Relaxed structures from a DFT study of the reaction O-Sc(C5H5)2* + O3 → O-Sc(C5H5)(C5H5O3)* (oxidant's insertion; following O-H* + ScCp3 → O-Sc(C5H5)2* + CpH; the grafted Sc is bonded to one O and one OH of the surface) on α-cristobalite SiO2(101) with 4.9 single silanols per nm²

They can include metastable forms and reference structures, such as a clean host or a free molecule. Learned potentials proposed many of the starting structures, and made any amorphous part.

A slab (C10H25O64ScSi32), relaxed in r2SCAN+rVV10 with the first 40 atoms held:
132
Lattice="12.8567 0 0 -2.0524 12.6918 0 0 0 25" pbc="T T F"
H 7.08 2.814 6
H 3.353 5.987 6
H -0.375 9.16 6
H 8.755 12.333 6
H 1.73 0.184 6.474
H 10.859 3.357 6.474
H 7.132 6.53 6.474
H 3.405 9.703 6.474
O 5.86 1.102 7.332
O 2.133 4.275 7.332
O 11.262 7.448 7.332
O 7.535 10.621 7.332
Si 6.589 2.542 7.355
Si 2.862 5.715 7.355
Si -0.866 8.888 7.355
Si 8.264 12.061 7.355
Si 2.254 0.295 7.843
O 9.267 0.518 7.774
Si 11.383 3.467 7.843
O 5.539 3.691 7.774
Si 7.656 6.64 7.843
O 1.812 6.864 7.774
Si 3.929 9.813 7.843
O 10.941 10.037 7.774
O 0 2.816 7.898
O 9.129 5.989 7.898
O 5.402 9.162 7.898
O 1.675 12.335 7.898
Si 5.232 0.017 8.345
O 2.383 1.84 8.29
Si 1.505 3.19 8.345
O 11.512 5.013 8.29
Si 10.634 6.363 8.345
O 7.785 8.186 8.29
Si 6.907 9.536 8.345
O 4.058 11.358 8.29
O 7.806 2.577 8.414
O 4.078 5.75 8.414
O 0.351 8.923 8.414
O 9.481 12.096 8.414
Si 9.102 1.716 8.859
O 10.405 2.673 8.865
Si 5.376 4.891 8.859
O 6.68 5.845 8.865
Si 1.652 8.071 8.858
O 2.958 9.019 8.86
Si 10.783 11.237 8.858
O -0.778 12.2 8.86
O 5.265 0.65 9.821
O 1.492 3.854 9.81
O 10.629 6.988 9.833
O 6.952 10.201 9.807
O 8.897 1.147 10.363
O 5.172 4.334 10.366
O 1.466 7.556 10.379
O 10.627 10.661 10.361
Si 4.538 0.445 11.242
O -0.043 2.268 11.244
Si 0.783 3.663 11.239
O 5.467 8.513 11.16
Si 6.234 9.941 11.216
O 9.142 5.37 11.289
Si 9.939 6.785 11.272
O 1.644 11.764 11.253
O 3.573 1.717 11.486
O 5.183 11.132 11.51
O -0.19 4.91 11.556
O 8.934 8.016 11.575
Si 9.318 1.354 11.916
Si 5.584 4.549 11.921
Si 1.881 7.838 11.924
Si 11.045 10.934 11.909
O 10.798 0.794 12.203
O 7.058 3.972 12.214
O 3.361 7.25 12.22
O -1.737 12.519 12.205
O 9.388 2.919 12.3
O 5.676 6.119 12.289
O 1.977 9.394 12.318
O -0.359 10.369 12.29
O 5.709 0.437 12.373
Si 12.348 1.199 12.382
O 1.955 3.678 12.353
Si 8.613 4.329 12.425
O 11.087 6.836 12.412
Si 4.932 7.542 12.353
O 7.363 9.989 12.372
Si 1.193 10.814 12.518
Si 3.247 2.763 12.676
Si -0.423 5.998 12.739
Si 8.7 9.143 12.72
Si 4.944 12.217 12.684
O 8.275 0.506 12.841
O 0.824 7.021 12.845
O 9.949 10.158 12.825
O 4.521 3.753 12.856
O -0.227 1.862 13.843
O 5.282 8.313 13.757
O 8.871 5.003 13.885
O 1.545 11.588 13.87
O 2.789 1.911 13.984
H 6.207 8.254 14.048
H 4.883 10.373 13.971
O 4.611 11.308 14.041
H 3.122 0.998 14.058
H 0.707 1.838 14.11
O -0.752 5.236 14.14
O 8.326 8.415 14.133
H 9.783 4.971 14.204
H -0.346 4.378 14.301
H 8.733 7.564 14.326
H 3.019 8.425 14.465
H 5.252 1.822 14.654
H 0.554 9.207 15.158
C 2.743 8.918 15.377
Sc 2.795 11.422 15.511
C 5.284 1.232 15.556
H 7.432 0.673 15.672
C 1.449 9.311 15.754
C 6.442 0.646 16.104
H 3.189 1.305 16.318
C 4.205 0.962 16.432
H 4.695 9.059 16.448
C 3.632 9.255 16.429
C 1.529 9.909 17.032
C 6.088 0.005 17.306
C 4.704 0.208 17.514
C 2.876 9.844 17.459
H 0.704 10.319 17.595
H 4.706 12.154 17.954
H 3.258 10.205 18.4
H 2.076 12.546 18.355

A slab (C10H25O64ScSi32), relaxed in r2SCAN+rVV10 with the first 40 atoms held:
132
Lattice="12.8567 0 0 -2.0524 12.6918 0 0 0 25" pbc="T T F"
H 7.08 2.814 6
H 3.353 5.987 6
H -0.375 9.16 6
H 8.755 12.333 6
H 1.73 0.184 6.474
H 10.859 3.357 6.474
H 7.132 6.53 6.474
H 3.405 9.703 6.474
O 5.86 1.102 7.332
O 2.133 4.275 7.332
O 11.262 7.448 7.332
O 7.535 10.621 7.332
Si 6.589 2.542 7.355
Si 2.862 5.715 7.355
Si -0.866 8.888 7.355
Si 8.264 12.061 7.355
Si 2.254 0.295 7.843
O 9.267 0.518 7.774
Si 11.383 3.467 7.843
O 5.539 3.691 7.774
Si 7.656 6.64 7.843
O 1.812 6.864 7.774
Si 3.929 9.813 7.843
O 10.941 10.037 7.774
O 0 2.816 7.898
O 9.129 5.989 7.898
O 5.402 9.162 7.898
O 1.675 12.335 7.898
Si 5.232 0.017 8.345
O 2.383 1.84 8.29
Si 1.505 3.19 8.345
O 11.512 5.013 8.29
Si 10.634 6.363 8.345
O 7.785 8.186 8.29
Si 6.907 9.536 8.345
O 4.058 11.358 8.29
O 7.806 2.577 8.414
O 4.078 5.75 8.414
O 0.351 8.923 8.414
O 9.481 12.096 8.414
Si 9.103 1.721 8.852
O 10.405 2.675 8.863
Si 5.372 4.887 8.868
O 6.678 5.843 8.863
Si 1.651 8.068 8.856
O 2.955 9.02 8.864
Si 10.787 11.238 8.855
O -0.776 12.201 8.861
O 5.226 0.666 9.814
O 1.534 3.882 9.795
O 10.619 6.987 9.835
O 6.958 10.162 9.823
O 8.893 1.152 10.35
O 5.156 4.339 10.378
O 1.445 7.551 10.375
O 10.673 10.652 10.364
O -0.054 2.296 11.125
Si 4.524 0.492 11.249
Si 0.806 3.673 11.211
O 5.435 8.529 11.235
Si 6.227 9.944 11.234
O 9.062 5.423 11.288
Si 9.916 6.802 11.273
O 1.66 11.773 11.285
O 3.532 1.716 11.536
O -0.183 4.917 11.507
O 5.21 11.178 11.462
O 8.96 8.072 11.58
Si 9.317 1.4 11.894
Si 5.535 4.533 11.948
Si 1.858 7.789 11.924
Si 11.032 10.987 11.911
O -1.75 12.579 12.14
O 10.802 0.851 12.178
O 9.383 2.971 12.25
O 7.019 3.963 12.231
O 3.33 7.208 12.211
O 5.717 0.464 12.344
Si 12.348 1.272 12.3
O 5.645 6.108 12.321
O 1.952 9.358 12.314
O 1.925 3.645 12.364
Si 8.568 4.354 12.417
O 11.063 6.801 12.416
Si 4.892 7.527 12.401
O 7.346 9.999 12.401
O -0.371 10.463 12.399
Si 1.203 10.774 12.472
Si 4.968 12.255 12.645
Si -0.443 5.957 12.722
Si 8.703 9.179 12.738
O 8.283 0.558 12.82
Si 3.199 2.715 12.792
O 0.786 7.006 12.848
O 9.933 10.228 12.825
O 4.48 3.739 12.887
O -0.189 1.996 13.724
O 5.161 8.269 13.835
O 8.841 5.007 13.885
O 1.679 11.468 13.911
H 0.752 1.946 13.988
H 2.65 11.396 14.034
O 4.584 11.405 13.992
O 2.77 1.867 14.069
O -0.741 5.145 14.099
H 4.918 10.498 14.059
H -0.426 4.233 14.152
H 9.752 4.95 14.204
H 6.066 8.209 14.174
O 8.379 8.447 14.155
H 8.804 7.603 14.341
H -1.788 12.322 14.511
H 6.084 1.319 14.595
H -0.297 10.307 15.432
C -1.247 12.313 15.439
C 5.552 1.273 15.53
Sc 3.164 0.515 15.558
H 4.672 3.303 15.636
C -0.475 11.246 15.936
C 4.822 2.336 16.09
H 0.307 1.604 16.323
H 3.906 11.908 16.292
C 5.476 0.171 16.423
C 0.825 0.66 16.399
C 0.033 11.619 17.196
C 4.275 1.897 17.314
C 1.612 0.227 17.487
C 4.703 0.567 17.53
H 0.665 11.014 17.828
H 3.659 2.485 17.979
H 1.812 0.787 18.387
H 2.413 12.649 18.387

A slab (C10H25O64ScSi32), relaxed in r2SCAN+rVV10 with the first 40 atoms held:
132
Lattice="12.8567 0 0 -2.0524 12.6918 0 0 0 25" pbc="T T F"
H 7.08 2.814 6
H 3.353 5.987 6
H -0.375 9.16 6
H 8.755 12.333 6
H 1.73 0.184 6.474
H 10.859 3.357 6.474
H 7.132 6.53 6.474
H 3.405 9.703 6.474
O 5.86 1.102 7.332
O 2.133 4.275 7.332
O 11.262 7.448 7.332
O 7.535 10.621 7.332
Si 6.589 2.542 7.355
Si 2.862 5.715 7.355
Si -0.866 8.888 7.355
Si 8.264 12.061 7.355
Si 2.254 0.295 7.843
O 9.267 0.518 7.774
Si 11.383 3.467 7.843
O 5.539 3.691 7.774
Si 7.656 6.64 7.843
O 1.812 6.864 7.774
Si 3.929 9.813 7.843
O 10.941 10.037 7.774
O 0 2.816 7.898
O 9.129 5.989 7.898
O 5.402 9.162 7.898
O 1.675 12.335 7.898
Si 5.232 0.017 8.345
O 2.383 1.84 8.29
Si 1.505 3.19 8.345
O 11.512 5.013 8.29
Si 10.634 6.363 8.345
O 7.785 8.186 8.29
Si 6.907 9.536 8.345
O 4.058 11.358 8.29
O 7.806 2.577 8.414
O 4.078 5.75 8.414
O 0.351 8.923 8.414
O 9.481 12.096 8.414
Si 9.104 1.716 8.86
O 10.406 2.674 8.866
Si 5.378 4.893 8.851
O 6.681 5.847 8.864
Si 1.652 8.066 8.85
O 2.953 9.022 8.861
Si 10.783 11.236 8.859
O -0.779 12.201 8.86
O 5.184 0.651 9.841
O 1.485 3.871 9.796
O 10.646 6.997 9.828
O 6.983 10.219 9.797
O 1.481 7.472 10.342
O 8.908 1.146 10.367
O 5.196 4.325 10.356
O 10.632 10.654 10.36
O 5.48 8.53 11.102
O 0.039 2.221 11.249
Si 0.801 3.649 11.231
Si 6.266 9.943 11.2
Si 4.542 0.449 11.318
O 9.222 5.339 11.286
Si 9.983 6.772 11.275
O 1.651 11.768 11.341
O 5.22 11.13 11.507
O -0.218 4.856 11.568
O 8.953 7.979 11.59
O 3.606 1.706 11.734
Si 9.367 1.328 11.914
Si 5.67 4.583 11.884
Si 1.939 7.75 11.871
Si 11.083 10.89 11.906
O 10.853 0.763 12.164
O 7.123 3.958 12.172
O 5.815 6.158 12.204
O 3.429 7.17 12.153
O 2.033 9.313 12.201
O -1.683 12.47 12.228
O 9.446 2.89 12.316
O 1.997 3.735 12.303
Si 4.988 7.534 12.288
O -0.33 10.285 12.254
O 5.77 0.415 12.389
Si 12.403 1.155 12.379
Si 8.677 4.303 12.417
O 11.141 6.844 12.405
O 7.391 9.966 12.359
Si 1.229 10.698 12.514
Si -0.392 5.972 12.735
Si 8.724 9.12 12.721
Si 5 12.194 12.699
Si 3.299 2.913 12.775
O 0.898 6.944 12.821
O 9.98 10.123 12.825
O 8.337 0.478 12.851
O 4.595 3.876 12.864
O 5.327 8.302 13.697
O -0.208 1.823 13.844
O 8.913 4.982 13.88
O 1.605 11.276 13.939
H 6.248 8.224 13.997
H 4.989 10.346 13.963
H 0.711 1.851 14.148
O 8.336 8.405 14.138
O 4.69 11.272 14.055
O 2.809 2.416 14.239
H 9.823 4.952 14.207
O -0.738 5.253 14.155
H 8.746 7.557 14.34
H -0.27 4.443 14.379
H 3.076 8.192 14.444
H 5.089 1.322 14.498
H 3.451 2.225 14.931
H 0.658 8.88 15.346
C 2.864 8.665 15.384
C 5.084 0.926 15.501
Sc 2.831 11.163 15.529
H 7.26 0.657 15.85
C 1.592 9.007 15.873
H 2.917 0.679 16.038
C 6.246 0.546 16.203
C 3.961 0.585 16.303
H 4.892 8.877 16.291
C 3.826 9.032 16.361
C 1.757 9.596 17.146
C 3.802 12.657 17.422
C 3.137 9.588 17.456
C 2.392 12.69 17.49
H 0.964 9.963 17.781
H 4.466 12.261 18.174
H 1.787 12.322 18.303
H 3.584 9.96 18.364

A slab (C10H25O64ScSi32), relaxed in r2SCAN+rVV10 with the first 40 atoms held:
132
Lattice="12.8567 0 0 -2.0524 12.6918 0 0 0 25" pbc="T T F"
H 7.08 2.814 6
H 3.353 5.987 6
H -0.375 9.16 6
H 8.755 12.333 6
H 1.73 0.184 6.474
H 10.859 3.357 6.474
H 7.132 6.53 6.474
H 3.405 9.703 6.474
O 5.86 1.102 7.332
O 2.133 4.275 7.332
O 11.262 7.448 7.332
O 7.535 10.621 7.332
Si 6.589 2.542 7.355
Si 2.862 5.715 7.355
Si -0.866 8.888 7.355
Si 8.264 12.061 7.355
Si 2.254 0.294 7.843
O 9.266 0.518 7.774
Si 11.383 3.467 7.843
O 5.539 3.691 7.774
Si 7.656 6.64 7.843
O 1.812 6.864 7.774
Si 3.929 9.813 7.843
O 10.942 10.037 7.774
O 0 2.816 7.898
O 9.129 5.989 7.898
O 5.402 9.162 7.898
O 1.675 12.335 7.898
Si 5.232 0.017 8.345
O 2.383 1.84 8.29
Si 1.505 3.19 8.345
O 11.512 5.013 8.29
Si 10.634 6.363 8.345
O 7.785 8.186 8.29
Si 6.907 9.536 8.345
O 4.058 11.358 8.29
O 7.806 2.577 8.414
O 4.078 5.75 8.414
O 0.351 8.923 8.414
O 9.48 12.096 8.414
Si 9.103 1.716 8.859
O 10.405 2.673 8.866
Si 5.376 4.891 8.859
O 6.68 5.845 8.865
Si 1.652 8.071 8.858
O 2.958 9.019 8.861
Si 10.783 11.237 8.857
O -0.779 12.2 8.86
O 5.267 0.651 9.821
O 1.49 3.853 9.812
O 10.627 6.989 9.833
O 6.952 10.203 9.807
O 8.898 1.145 10.363
O 5.171 4.335 10.367
O 1.467 7.559 10.38
O 10.628 10.657 10.359
Si 4.537 0.451 11.24
Si 0.781 3.669 11.242
O 5.466 8.517 11.161
Si 6.233 9.945 11.215
O -0.052 2.279 11.252
O 9.139 5.376 11.294
Si 9.937 6.79 11.273
O 1.639 11.772 11.252
O 3.574 1.725 11.48
O 5.182 11.137 11.509
O -0.185 4.922 11.558
O 8.934 8.023 11.576
Si 9.318 1.355 11.916
Si 5.584 4.552 11.921
Si 1.883 7.846 11.924
Si 11.046 10.936 11.905
O 10.797 0.794 12.208
O 7.057 3.974 12.217
O 3.361 7.256 12.223
O -1.735 12.523 12.19
O 9.388 2.922 12.294
O 5.676 6.122 12.287
O 1.98 9.403 12.314
O -0.359 10.371 12.292
O 5.706 0.44 12.373
Si 12.347 1.199 12.384
O 1.954 3.68 12.356
Si 8.612 4.33 12.426
O 11.085 6.842 12.413
Si 4.933 7.546 12.353
O 7.361 9.995 12.372
Si 1.192 10.82 12.517
Si 3.247 2.766 12.674
Si -0.422 6.01 12.74
Si 8.7 9.151 12.719
Si 4.942 12.221 12.683
O 8.272 0.51 12.841
O 0.824 7.035 12.847
O 9.949 10.166 12.824
O 4.52 3.757 12.857
O 5.285 8.315 13.758
O -0.223 1.845 13.851
O 8.872 4.996 13.89
O 1.544 11.594 13.869
H 3.124 0.992 14.046
O 2.794 1.907 13.98
H 6.21 8.256 14.047
H 4.884 10.378 13.971
O 4.61 11.312 14.04
H 0.712 1.826 14.111
O -0.753 5.255 14.143
O 8.325 8.426 14.134
H 9.784 4.962 14.209
H -0.307 4.423 14.335
H 8.749 7.587 14.341
H 3.02 8.433 14.46
H 5.257 1.816 14.653
H 0.554 9.214 15.154
C 2.743 8.924 15.374
Sc 2.794 11.426 15.512
C 5.286 1.23 15.557
H 7.433 0.669 15.682
C 1.449 9.317 15.751
C 6.442 0.644 16.111
H 3.188 1.305 16.31
C 4.204 0.962 16.431
H 4.695 9.065 16.445
C 3.632 9.259 16.427
C 1.528 9.911 17.031
C 6.083 0.007 17.314
C 4.698 0.21 17.516
C 2.875 9.845 17.457
H 0.702 10.318 17.594
H 4.699 12.158 17.966
H 3.256 10.204 18.4
H 2.067 12.551 18.356

A slab (C10H25O67ScSi32), relaxed in r2SCAN+rVV10 with the first 40 atoms held:
135
Lattice="12.8567 0 0 -2.0524 12.6918 0 0 0 25" pbc="T T F"
H 7.08 2.814 6
H 3.353 5.987 6
H -0.375 9.16 6
H 8.755 12.333 6
H 1.73 0.184 6.474
H 10.859 3.357 6.474
H 7.132 6.53 6.474
H 3.405 9.703 6.474
O 5.86 1.102 7.332
O 2.133 4.275 7.332
O 11.262 7.448 7.332
O 7.535 10.621 7.332
Si 6.589 2.542 7.355
Si 2.862 5.715 7.355
Si -0.866 8.888 7.355
Si 8.264 12.061 7.355
Si 2.254 0.294 7.843
O 9.266 0.518 7.774
Si 11.383 3.467 7.843
O 5.539 3.691 7.774
Si 7.656 6.64 7.843
O 1.812 6.864 7.774
Si 3.929 9.813 7.843
O 10.942 10.037 7.774
O 0 2.816 7.898
O 9.129 5.989 7.898
O 5.402 9.162 7.898
O 1.675 12.335 7.898
Si 5.232 0.017 8.345
O 2.383 1.84 8.29
Si 1.505 3.19 8.345
O 11.512 5.013 8.29
Si 10.634 6.363 8.345
O 7.785 8.186 8.29
Si 6.907 9.536 8.345
O 4.058 11.358 8.29
O 7.806 2.577 8.414
O 4.078 5.75 8.414
O 0.351 8.923 8.414
O 9.48 12.096 8.414
Si 9.102 1.718 8.859
O 10.407 2.671 8.867
Si 5.371 4.89 8.858
O 6.681 5.839 8.867
Si 1.654 8.072 8.855
O 2.959 9.021 8.86
Si 10.784 11.237 8.86
O -0.778 12.2 8.86
O 5.276 0.656 9.817
O 1.475 3.856 9.81
O 6.984 10.19 9.81
O 10.632 6.949 9.851
O 8.881 1.16 10.364
O 5.118 4.342 10.359
O 1.483 7.569 10.38
O 10.644 10.659 10.366
Si 4.559 0.431 11.237
O 5.551 8.448 11.158
Si 6.285 9.892 11.218
O 1.667 11.749 11.238
O -0.01 2.264 11.282
Si 0.798 3.669 11.259
Si 9.984 6.748 11.314
O 9.179 5.342 11.376
O 3.59 1.687 11.509
O 5.202 11.061 11.497
O -0.172 4.909 11.605
O 8.981 7.988 11.603
Si 9.331 1.332 11.912
Si 5.591 4.504 11.9
Si 1.93 7.844 11.916
Si 11.073 10.926 11.913
O 10.815 0.756 12.138
O 7.057 3.866 12.068
O 3.408 7.24 12.188
O -1.709 12.509 12.216
O 2 3.687 12.335
O 5.714 6.063 12.318
Si 4.982 7.495 12.35
O 2.039 9.399 12.328
O -0.324 10.361 12.291
O 5.744 0.388 12.354
Si 12.35 1.178 12.388
O 9.383 2.876 12.372
Si 8.575 4.279 12.446
O 11.136 6.809 12.446
O 7.404 9.961 12.38
Si 1.227 10.802 12.503
Si 4.98 12.165 12.648
Si 3.26 2.751 12.683
Si 8.745 9.118 12.739
O 8.309 0.441 12.826
Si -0.349 6.01 12.794
O 0.878 7.058 12.85
O 9.988 10.143 12.836
O 4.554 3.713 12.866
O 5.302 8.286 13.755
O 12.525 1.804 13.874
O 8.72 4.981 13.896
H 4.889 10.313 13.937
O 1.594 11.588 13.857
H 3.056 0.97 14.015
O 2.792 1.905 13.993
O 4.643 11.256 14.012
H 6.223 8.229 14.059
H 0.58 1.946 14.163
O 8.373 8.399 14.157
O -0.408 5.327 14.255
H 8.784 7.547 14.346
H 5.355 1.84 14.402
H 11.836 4.601 14.398
H 3.002 8.462 14.598
H 8.437 4.466 14.685
H 7.608 0.755 15.345
C 5.463 1.364 15.359
H 0.606 9.356 15.389
Sc 2.896 11.513 15.425
C 2.8 9.025 15.493
C 6.651 0.756 15.843
O 6.011 3.621 15.923
C 1.537 9.482 15.921
O 8.181 3.612 16.212
C 4.432 1.13 16.321
H 3.422 1.501 16.259
H 4.817 9.194 16.424
C 3.76 9.413 16.459
O 6.983 3.667 16.739
C 6.378 0.21 17.099
C 1.712 10.167 17.142
C 5.004 0.45 17.399
C 3.085 10.099 17.486
H 0.933 10.634 17.726
H 5.036 12.397 17.737
H 4.498 0.169 18.31
H 3.534 10.502 18.38

A slab (C10H25O67ScSi32), relaxed in r2SCAN+rVV10 with the first 40 atoms held:
135
Lattice="12.8567 0 0 -2.0524 12.6918 0 0 0 25" pbc="T T F"
H 7.08 2.814 6
H 3.353 5.987 6
H -0.375 9.16 6
H 8.755 12.333 6
H 1.73 0.184 6.474
H 10.859 3.357 6.474
H 7.132 6.53 6.474
H 3.405 9.703 6.474
O 5.86 1.102 7.332
O 2.133 4.275 7.332
O 11.262 7.448 7.332
O 7.535 10.621 7.332
Si 6.589 2.542 7.355
Si 2.862 5.715 7.355
Si -0.866 8.888 7.355
Si 8.264 12.061 7.355
Si 2.254 0.294 7.843
O 9.266 0.518 7.774
Si 11.383 3.467 7.843
O 5.539 3.691 7.774
Si 7.656 6.64 7.843
O 1.812 6.864 7.774
Si 3.929 9.813 7.843
O 10.942 10.037 7.774
O 0 2.816 7.898
O 9.129 5.989 7.898
O 5.402 9.162 7.898
O 1.675 12.335 7.898
Si 5.232 0.017 8.345
O 2.383 1.84 8.29
Si 1.505 3.19 8.345
O 11.512 5.013 8.29
Si 10.634 6.363 8.345
O 7.785 8.186 8.29
Si 6.907 9.536 8.345
O 4.058 11.358 8.29
O 7.806 2.577 8.414
O 4.078 5.75 8.414
O 0.351 8.923 8.414
O 9.48 12.096 8.414
Si 9.101 1.718 8.86
O 10.407 2.67 8.867
Si 5.372 4.89 8.857
O 6.681 5.841 8.867
Si 1.654 8.072 8.854
O 2.958 9.022 8.86
Si 10.783 11.237 8.859
O -0.778 12.199 8.86
O 5.28 0.649 9.822
O 1.47 3.851 9.813
O 10.648 6.973 9.838
O 6.971 10.196 9.809
O 8.88 1.163 10.368
O 5.128 4.337 10.359
O 1.488 7.552 10.374
O 10.631 10.657 10.363
Si 4.556 0.436 11.24
O 5.534 8.464 11.158
Si 6.278 9.903 11.221
O 1.655 11.76 11.24
O 0.004 2.26 11.309
Si 0.804 3.669 11.269
O 9.199 5.336 11.31
Si 9.987 6.753 11.29
O 3.593 1.7 11.502
O 5.205 11.079 11.519
O -0.17 4.907 11.612
O 8.968 7.98 11.582
Si 9.329 1.343 11.917
Si 5.604 4.51 11.898
Si 1.931 7.836 11.908
Si 11.061 10.914 11.91
O 10.809 0.758 12.144
O 7.075 3.888 12.079
O 3.408 7.239 12.197
O -1.721 12.495 12.223
O 2.017 3.704 12.335
O 5.718 6.071 12.306
Si 4.983 7.501 12.349
O 2.037 9.397 12.296
O -0.333 10.344 12.27
O 5.727 0.396 12.374
Si 12.347 1.169 12.403
O 9.395 2.892 12.362
Si 8.603 4.305 12.416
O 11.131 6.816 12.43
O 7.403 9.957 12.379
Si 1.214 10.79 12.487
Si 3.272 2.76 12.682
Si 8.738 9.101 12.729
Si 4.972 12.184 12.669
O 8.296 0.47 12.838
Si -0.358 6.017 12.791
O 0.876 7.057 12.846
O 9.984 10.122 12.833
O 4.574 3.712 12.871
O 8.783 5.05 13.84
O 5.321 8.278 13.756
O 12.514 1.776 13.896
O 1.569 11.552 13.856
H 3.052 0.973 14.007
O 2.804 1.913 13.991
H 6.246 8.216 14.048
H 4.92 10.347 13.971
O 4.633 11.279 14.038
O 8.369 8.359 14.136
H 0.563 1.957 14.181
O -0.437 5.348 14.257
H 8.746 7.48 14.277
H 11.717 4.715 14.427
H 3.038 8.39 14.5
H 5.227 1.768 14.57
H 8.401 4.58 14.63
H 0.592 9.193 15.236
C 2.789 8.912 15.406
Sc 2.828 11.396 15.438
C 5.307 1.266 15.518
H 7.471 0.73 15.585
O 6.387 4.024 15.667
O 7.663 3.707 15.834
C 1.501 9.32 15.805
C 6.493 0.674 16.036
H 3.212 1.269 16.301
C 4.232 0.934 16.4
O 5.577 3.383 16.398
H 4.767 9.083 16.418
C 3.704 9.279 16.422
C 1.615 9.952 17.061
C 6.173 0.051 17.24
C 4.775 0.23 17.476
C 2.975 9.901 17.453
H 0.803 10.375 17.635
H 4.812 12.236 17.895
H 2.183 12.582 18.346
H 3.38 10.274 18.38

A slab (C10H25O67ScSi32), relaxed in r2SCAN+rVV10 with the first 40 atoms held:
135
Lattice="12.8567 0 0 -2.0524 12.6918 0 0 0 25" pbc="T T F"
H 7.08 2.814 6
H 3.353 5.987 6
H -0.375 9.16 6
H 8.755 12.333 6
H 1.73 0.184 6.474
H 10.859 3.357 6.474
H 7.132 6.53 6.474
H 3.405 9.703 6.474
O 5.86 1.102 7.332
O 2.133 4.275 7.332
O 11.262 7.448 7.332
O 7.535 10.621 7.332
Si 6.589 2.542 7.355
Si 2.862 5.715 7.355
Si -0.866 8.888 7.355
Si 8.264 12.061 7.355
Si 2.254 0.294 7.843
O 9.266 0.518 7.774
Si 11.383 3.467 7.843
O 5.539 3.691 7.774
Si 7.656 6.64 7.843
O 1.812 6.864 7.774
Si 3.929 9.813 7.843
O 10.942 10.037 7.774
O 0 2.816 7.898
O 9.129 5.989 7.898
O 5.402 9.162 7.898
O 1.675 12.335 7.898
Si 5.232 0.017 8.345
O 2.383 1.84 8.29
Si 1.505 3.19 8.345
O 11.512 5.013 8.29
Si 10.634 6.363 8.345
O 7.785 8.186 8.29
Si 6.907 9.536 8.345
O 4.058 11.358 8.29
O 7.806 2.577 8.414
O 4.078 5.75 8.414
O 0.351 8.923 8.414
O 9.48 12.096 8.414
Si 9.102 1.716 8.861
O 10.406 2.671 8.866
Si 5.374 4.892 8.861
O 6.682 5.842 8.866
Si 1.648 8.07 8.855
O 2.958 9.014 8.863
Si 10.784 11.238 8.855
O -0.777 12.202 8.859
O 5.278 0.644 9.825
O 1.508 3.855 9.809
O 10.629 6.986 9.833
O 6.974 10.171 9.821
O 8.895 1.154 10.37
O 5.157 4.355 10.374
O 1.412 7.555 10.367
O 10.64 10.666 10.357
Si 4.574 0.405 11.25
O -0.012 2.238 11.22
Si 0.804 3.638 11.235
O 5.488 8.477 11.172
Si 6.287 9.887 11.243
O 1.706 11.707 11.246
O 9.18 5.334 11.283
Si 9.959 6.762 11.281
O 3.586 1.653 11.52
O 5.234 11.086 11.527
O -0.179 4.868 11.567
O 8.946 7.976 11.612
Si 9.334 1.339 11.921
Si 5.589 4.54 11.927
Si 1.88 7.782 11.901
Si 11.069 10.928 11.902
O 3.355 7.152 12.088
O 10.822 0.78 12.178
O 7.067 3.952 12.169
O -1.697 12.512 12.216
O 9.394 2.897 12.337
O 1.98 3.642 12.346
Si 4.905 7.514 12.342
O 2.003 9.33 12.341
O -0.33 10.351 12.262
O 5.746 0.391 12.379
Si 12.369 1.184 12.366
Si 8.617 4.311 12.417
O 5.672 6.094 12.364
O 11.119 6.806 12.407
O 7.403 9.922 12.405
Si 1.226 10.757 12.495
Si 3.266 2.73 12.683
Si 4.987 12.173 12.688
Si -0.408 5.956 12.751
Si 8.762 9.105 12.772
O 9.976 10.17 12.815
O 8.308 0.473 12.852
O 4.546 3.709 12.86
O 0.847 6.972 12.853
O 5.162 8.349 13.713
O -0.224 1.872 13.822
O 8.808 5.01 13.874
O 1.577 11.532 13.858
O 2.81 1.898 14.009
H 4.915 10.321 13.966
O 4.637 11.259 14.046
H 3.108 0.974 14.054
H 0.704 1.848 14.104
H 9.7 5.017 14.245
O -0.725 5.194 14.152
O 8.643 8.416 14.229
H -0.397 4.295 14.263
H 8.496 7.465 14.265
H 5.358 7.831 14.537
H 2.958 8.397 14.544
H 5.303 1.822 14.645
H 0.512 9.245 15.225
C 5.341 1.225 15.541
C 2.702 8.915 15.45
Sc 2.824 11.421 15.457
H 7.488 0.65 15.631
O 6.828 6.368 15.746
C 1.409 9.357 15.816
O 5.629 6.893 15.897
C 6.503 0.624 16.073
H 3.252 1.31 16.321
C 4.264 0.953 16.426
H 4.658 9.058 16.516
C 3.6 9.275 16.48
O 7.224 5.616 16.672
C 1.505 9.998 17.064
C 4.106 12.684 17.278
C 4.771 0.206 17.503
C 2.856 9.914 17.493
H 0.69 10.442 17.616
H 4.781 12.146 17.927
H 3.243 10.269 18.434
H 2.156 12.565 18.36
